Simulation summary

hcp Ru (20-21)[1-210] symmetric tilt grain boundary containing Si, X_Ru substitutional at the GB, distance to GB plane 1.2 Å, one X atom per 0.72 nm² by r²SCAN (remark: this method missed its lab check) -> segregation energy relative to a substitutional site in bulk Ru (negative = favorable segregation) -0.66 eV